Simulation summary

Task: estimate the r²SCAN+rVV10 result for a surface Si atom (bonded to H and 2 Si, and to Ru of the adsorbate; 0.4 Å above the adsorbate-free surface's top heavy atom) beside the adsorbed product of the step Si-H* + RuCp2 → Si-Ru(C5H5)* + CpH on silicon (100) surface in the 2×1 reconstruction with one hydrogen atom bonded to each dimer atom (areal coverage of 0.85 per square nanometer) (remark: the product may have lower forms).
Answer: bond distance R(Si–H) 1.51 Å, minimum bond distance r_min(Si–Si) 2.39 Å, max. Si-Si bond distance 2.41 Å and Si–Ru(ads) bond length 2.37 Å

Task: estimate the r²SCAN+rVV10 result for a Si atom (bonded to 2 H and 2 Cl, and to Al of the surface) of intact adsorbed SiH2Cl2 on clean Al(111) (areal coverage of 0.91 per square nanometer) (remark: partly dissociated, with a bond stretched by over 18%; at best metastable, as a reacted form is lower).
Answer: bond distance R(Si–H) 1.49 Å, bond distance R(Si–Cl) 2.45 Å, Si–Al(surf) bond length 2.52 Å and Δz above the uppermost heavy atom of the adsorbate-free surface 2.5 Å

Task: estimate the r²SCAN+rVV10 result for a Si atom (in SiH; bonded to H, and to 3 O of the surface) of the adsorbed product of the step O-H* + (O)2SiHCl* → (O)3SiH* + HCl (earlier: SiHCl3 binds at O-H and loses Cl as HCl, then the grafted group loses Cl as HCl to another O-H) on a-SiO2 with OH coverage of 4.1 nm⁻² (areal coverage of 0.69 per square nanometer) (remark: one small patch, and a learned potential made the glass; the surface is metastable, as it has a lower form; the product may have lower forms).
Answer: bond distance R(Si–H) 1.46 Å, length of the shortest bond from silicon to surface oxygen 1.65 Å, distance from Si to the farthest surface O atom bonded to it 1.66 Å and Δz above the uppermost heavy atom of the adsorbate-free surface -0.3 Å

Task: estimate the r²SCAN+rVV10 result for a surface Si atom (bonded to H, 3 Co and 3 Si; level with the adsorbate-free surface's top heavy atom) beside reacted SiHMe3 (split into C3H9Si (on Co) and H (on Co and Si)) on bare CoSi2(111), ending in a Si-Co-Si trilayer (coverage 0.91 per nm²) (remark: other products may be lower).
Answer: bond distance R(Si–H) 1.71 Å, minimum Si–Co bond length 2.21 Å, d_max(Si–Co) 2.24 Å and silicon–silicon bond length 2.60 Å

Q: What does r²SCAN+rVV10 give for a Si atom (in Cl2HSi; bonded to H and 2 Cl, and to Si of the surface) of reacted SiHCl3 (split into Cl2HSi (on Ni and Si) and Cl (on Si)) on bare Pnma-NiSi(010) (shortest cell edge along b) (areal coverage of 0.89 per square nanometer) (remark: the thin slab distorts; the surface is metastable, as it has a lower form; other products may be lower)?
A: The bond distance R(Si–H) is 1.48 Å, the minimum Si–Cl bond length is 2.06 Å, the d_max(Si–Cl) is 2.14 Å, the Si–Si bond length to the surface is 2.31 Å and the Δz above the uppermost heavy atom of the adsorbate-free surface is 2.3 Å.

Task: estimate the r²SCAN+rVV10 result for a Si atom (bonded to H and 3 N) of intact adsorbed SiH(NMe2)3 on hydroxylated monoclinic HfO2(-111) surface (2.3 terminal OH/nm², 2.3 bridging OH/nm²) (areal coverage of 0.76 per square nanometer).
Answer: bond distance R(Si–H) 1.49 Å, minimum Si–N bond length 1.71 Å, d_max(Si–N) 1.82 Å and Δz above the uppermost heavy atom of the adsorbate-free surface 2.1 Å

Q: What does r²SCAN+rVV10 give for a Si atom (in H7NSi3; bonded to 3 H and N) of reacted trisilylamine (split into H7NSi3 (on Al and Ni) and 2 × H (on Ni)) on clean (110) surface of NiAl (areal coverage of 1.08 per square nanometer) (remark: other products may be lower)?
A: The bond distance R(Si–H) is 1.48 Å, the bond distance R(Si–N) is 1.77 Å and the Δz above the uppermost heavy atom of the adsorbate-free surface is 3.2 Å.

Task: estimate the r²SCAN+rVV10 result for a Si atom (in C2H7NSi; bonded to H and N, and to 2 N of the surface) of the adsorbed product of the step N-H* + N-SiH(NMe2)2* → (N)2SiH(NMe2)* + HNMe2 (earlier: SiH(NMe2)3 binds at N-H and loses NMe2 as HNMe2) on β-Si3N4(0001) with 6.0 NH2 and 6.0 NH per nm² (coverage 0.67 per nm²) (remark: the product may have lower forms).
Answer: bond distance R(Si–H) 1.47 Å, bond distance R(Si–N) 1.73 Å, length of the shortest bond from silicon to surface nitrogen 1.73 Å, distance from Si to the farthest surface N atom bonded to it 1.78 Å and Δz above the uppermost heavy atom of the adsorbate-free surface 0.1 Å

Q: What does r²SCAN+rVV10 give for a Si atom (bonded to 2 H and 2 N, and to O of the surface) of intact adsorbed SiH2(NEt2)2 on pristine α-Al2O3(0001) (areal coverage of 0.73 per square nanometer) (remark: partly dissociated, with a bond stretched by over 18%)?
A: The bond distance R(Si–H) is 1.48 Å, the minimum Si–N bond length is 2.02 Å, the d_max(Si–N) is 2.04 Å, the Si–O(surf) bond length is 1.74 Å and the Δz above the uppermost heavy atom of the adsorbate-free surface is 1.9 Å.

Task: estimate the HSE06 at r²SCAN's lattice result for Si substituting for Ga next to interstitial H (Si_Ga–H_i) in GaAs (gallium arsenide) (defect charge 0, point group C3v).
Answer: bond length r(Si–H) at the defect centre (64-site cell, one-point Brillouin-zone sampling) 1.526 Å

Q: What does r²SCAN+rVV10 give for a Si atom (in H3NSi3; bonded to H and N, and to 3 Ir of the surface) of reacted trisilylamine (split into H3NSi3 (on Ir) and 6 × H (on Ir)) on clean Ir(111) (areal coverage of 0.98 per square nanometer) (remark: other products may be lower)?
A: The bond distance R(Si–H) is 1.48 Å, the bond distance R(Si–N) is 1.82 Å, the length of the shortest bond from silicon to surface iridium is 2.32 Å, the distance from Si to the farthest surface Ir atom bonded to it is 2.65 Å and the Δz above the uppermost heavy atom of the adsorbate-free surface is 1.9 Å.

Task: estimate the r²SCAN+rVV10 result for a Si atom (bonded to H and 3 N) of gaseous tris(dimethylamino)silane (SiH(NMe2)3) (isolated gas-phase molecule).
Answer: bond distance R(Si–H) 1.49 Å, minimum Si–N bond length 1.71 Å and d_max(Si–N) 1.72 Å

Task: estimate the r²SCAN+rVV10 result for a Si atom (in H6NSi3; bonded to 2 H and N, and to Mo of the surface) of reacted trisilylamine (split into H6NSi3 (on Mo and O) and 3 × H (on Mo)) on Mo(110)-(2×1)-O (θ = 1/2, 3-fold hollow sites) (areal coverage of 0.89 per square nanometer) (remark: other products may be lower).
Answer: bond distance R(Si–H) 1.49 Å, bond distance R(Si–N) 1.80 Å, Si–Mo(surf) bond length 2.64 Å and Δz above the uppermost heavy atom of the adsorbate-free surface 1.4 Å

Q: What does r²SCAN+rVV10 give for a Si atom (in SiH; bonded to H, and to 3 Ru of the surface) of reacted SiH4 (split into SiH2 (on Ru) and 2 × H (on Ru)) on Ru(0001) surface with a 1/4 ML p(2×2) oxygen adlayer in hcp hollow sites (areal coverage of 0.99 per square nanometer) (remark: other products may be lower)?
A: The bond distance R(Si–H) is 1.48 Å, the length of the shortest bond from silicon to surface ruthenium is 2.33 Å, the distance from Si to the farthest surface Ru atom bonded to it is 2.35 Å and the Δz above the uppermost heavy atom of the adsorbate-free surface is 0.6 Å.

Q: What does r²SCAN+rVV10 give for a Si atom (bonded to 3 H and N; one of 2 alike) of intact adsorbed trisilylamine on a-InGaZnO4 with OH coverage of 6.9 nm⁻² (areal coverage of 0.86 per square nanometer) (remark: one small patch, and a learned potential made the glass; the surface is metastable, as it has a lower form; at best metastable, as a reacted form is lower)?
A: The bond distance R(Si–H) is 1.49 Å, the bond distance R(Si–N) is 1.74 Å and the Δz above the uppermost heavy atom of the adsorbate-free surface is 2.2 Å.

Q: What does r²SCAN+rVV10 give for a surface Si atom (bonded to H, Si and Ge, and to Cl of the adsorbate; level with the adsorbate-free surface's top heavy atom) beside reacted Cl2 (split into Cl (on Ge) and Cl (on Si)) on Si0.5Ge0.5(100)-(2×1), with one H on each dimer atom (coverage 0.82 per nm²) (remark: one random arrangement of the alloy; other products may be lower)?
A: The bond distance R(Si–H) is 1.48 Å, the silicon–silicon bond length is 2.34 Å, the bond distance R(Si–Ge) is 2.38 Å and the Si–Cl(ads) bond length is 2.08 Å.

Q: What does r²SCAN+rVV10 give for a Si atom (in H4NSi3; bonded to H and N, and to 2 Ru and 2 Al of the surface) of reacted trisilylamine (split into H4NSi3 (on Al and Ru) and 5 × H (on Ru)) on clean (110) surface of RuAl (areal coverage of 1.00 per square nanometer) (remark: other products may be lower)?
A: The bond distance R(Si–H) is 1.49 Å, the bond distance R(Si–N) is 1.77 Å, the length of the shortest bond from silicon to surface ruthenium is 2.48 Å, the distance from Si to the farthest surface Ru atom bonded to it is 2.66 Å, the length of the shortest bond from silicon to surface aluminum is 2.53 Å and the distance from Si to the farthest surface Al atom bonded to it is 2.55 Å.

Task: estimate the r²SCAN+rVV10 result for a Si atom (bonded to H and 3 C) of intact adsorbed SiHMe3 on pristine C54 TiSi2(001) (areal coverage of 0.64 per square nanometer) (remark: the thin slab distorts; the surface is metastable, as it has a lower form; at best metastable, as a reacted form is lower).
Answer: bond distance R(Si–H) 1.51 Å, bond distance R(Si–C) 1.86 Å and Δz above the uppermost heavy atom of the adsorbate-free surface 3.3 Å

Task: estimate the RPBE at r²SCAN's lattice result for Si on Ga's site next to interstitial H in CuAu-I ordered InGaAs2 in P-4m2 (In and Ga in alternate (001) planes (the real alloy is mostly random), charge 0, Cs symmetry).
Answer: bond length r(Si–H) at the defect centre (64-site cell, one-point Brillouin-zone sampling) 1.528 Å

Q: What does r²SCAN+rVV10 give for a Si atom (bonded to 2 H and 2 Cl, and to N of the surface) of intact adsorbed SiH2Cl2 on bare TiN(100) (coverage 0.86 per nm²) (remark: at best metastable, as a reacted form is lower)?
A: The bond distance R(Si–H) is 1.54 Å, the bond distance R(Si–Cl) is 2.22 Å, the Si–N(surf) bond length is 1.73 Å and the Δz above the uppermost heavy atom of the adsorbate-free surface is 1.8 Å.

Task: estimate the r²SCAN+rVV10 result for a Si atom (in Cl2HSi; bonded to H and 2 Cl, and to Ta of the surface) of reacted SiHCl3 (split into Cl2HSi (on Ta) and Cl (on Ta)) on clean, distorted cubic TaN(100) surface (areal coverage of 0.65 per square nanometer) (remark: the thin slab distorts; the surface is metastable, as it has a lower form; other products may be lower).
Answer: bond distance R(Si–H) 1.49 Å, minimum Si–Cl bond length 2.20 Å, d_max(Si–Cl) 2.22 Å, Si–Ta(surf) bond length 2.60 Å and Δz above the uppermost heavy atom of the adsorbate-free surface 1.9 Å